{"formula": "free pair of neutral cobalt and arsenic atoms", "case": "in the lowest electronic state located", "xc": "scalar-relativistic r2SCAN", "excitation energy from the lowest to the next electron configuration found at 0.25 Å [eV]": 0.71, "excitation energy from the lowest to the next electron configuration found at 0.3 Å [eV]": 0.09, "excitation energy from the lowest to the next electron configuration found at 0.35 Å [eV]": 0.83, "excitation energy from the lowest to the next electron configuration found at 0.4 Å [eV]": 0.33, "excitation energy from the lowest to the next electron configuration found at 0.45 Å [eV]": 0.05, "excitation energy from the lowest to the next electron configuration found at 0.5 Å [eV]": 0.19}
{"formula": "free pair of neutral oxygen and xenon atoms", "case": "in the lowest electronic state located", "xc": "scalar-relativistic r2SCAN", "excitation energy from the lowest to the next electron configuration found at 0.2 Å [eV]": 0.06, "excitation energy from the lowest to the next electron configuration found at 0.3 Å [eV]": 0.57, "excitation energy from the lowest to the next electron configuration found at 0.6 Å [eV]": 0.62, "excitation energy from the lowest to the next electron configuration found at 0.7 Å [eV]": 0.89, "excitation energy from the lowest to the next electron configuration found at 2 Å [eV]": 0.67, "excitation energy from the lowest to the next electron configuration found at 2.2 Å [eV]": 0.43}
{"formula": "free pair of neutral cadmium and iridium atoms", "case": "in the lowest electronic state located", "xc": "scalar-relativistic r2SCAN", "excitation energy from the lowest to the next electron configuration found at 2 Å [eV]": 0.10, "excitation energy from the lowest to the next electron configuration found at 2.2 Å [eV]": 0.19, "excitation energy from the lowest to the next electron configuration found at 2.4 Å [eV]": 0.20}
{"formula": "free pair of neutral ruthenium and osmium atoms", "case": "in the lowest electronic state located", "xc": "scalar-relativistic r2SCAN", "excitation energy from the lowest to the next electron configuration found at 1 Å [eV]": 0.18, "excitation energy from the lowest to the next electron configuration found at 1.1 Å [eV]": 0.12, "excitation energy from the lowest to the next electron configuration found at 1.2 Å [eV]": 0.37, "excitation energy from the lowest to the next electron configuration found at 1.3 Å [eV]": 0.75, "excitation energy from the lowest to the next electron configuration found at 1.4 Å [eV]": 0.17, "excitation energy from the lowest to the next electron configuration found at 1.5 Å [eV]": 0.45}
{"formula": "free pair of neutral phosphorus and krypton atoms", "case": "in the lowest electronic state located", "xc": "scalar-relativistic r2SCAN", "excitation energy from the lowest to the next electron configuration found at 0.25 Å [eV]": 0.78, "excitation energy from the lowest to the next electron configuration found at 0.3 Å [eV]": 0.83, "excitation energy from the lowest to the next electron configuration found at 0.35 Å [eV]": 0.03, "excitation energy from the lowest to the next electron configuration found at 0.4 Å [eV]": 0.68, "excitation energy from the lowest to the next electron configuration found at 0.5 Å [eV]": 0.66, "excitation energy from the lowest to the next electron configuration found at 0.6 Å [eV]": 0.09}
{"formula": "free pair of neutral sodium and iodine atoms", "case": "in the lowest electronic state located", "xc": "scalar-relativistic r2SCAN", "excitation energy from the lowest to the next electron configuration found at 0.2 Å [eV]": 0.94, "excitation energy from the lowest to the next electron configuration found at 0.25 Å [eV]": 0.12, "excitation energy from the lowest to the next electron configuration found at 0.35 Å [eV]": 0.94, "excitation energy from the lowest to the next electron configuration found at 0.4 Å [eV]": 0.02, "excitation energy from the lowest to the next electron configuration found at 0.45 Å [eV]": 0.02, "excitation energy from the lowest to the next electron configuration found at 0.5 Å [eV]": 0.24}
{"formula": "free pair of neutral potassium and scandium atoms", "case": "in the lowest electronic state located", "xc": "scalar-relativistic r2SCAN", "excitation energy from the lowest to the next electron configuration found at 0.2 Å [eV]": 0.53, "excitation energy from the lowest to the next electron configuration found at 0.25 Å [eV]": 0.03, "excitation energy from the lowest to the next electron configuration found at 0.3 Å [eV]": 0.23, "excitation energy from the lowest to the next electron configuration found at 0.35 Å [eV]": 0.02, "excitation energy from the lowest to the next electron configuration found at 0.45 Å [eV]": 0.91, "excitation energy from the lowest to the next electron configuration found at 0.5 Å [eV]": 0.14}
{"formula": "free pair of neutral ruthenium and iodine atoms", "case": "in the lowest electronic state located", "xc": "scalar-relativistic r2SCAN", "excitation energy from the lowest to the next electron configuration found at 1.1 Å [eV]": 0.07, "excitation energy from the lowest to the next electron configuration found at 1.2 Å [eV]": 0.22, "excitation energy from the lowest to the next electron configuration found at 1.3 Å [eV]": 0.97, "excitation energy from the lowest to the next electron configuration found at 1.4 Å [eV]": 0.11, "excitation energy from the lowest to the next electron configuration found at 1.5 Å [eV]": 0.14, "excitation energy from the lowest to the next electron configuration found at 1.6 Å [eV]": 0.33}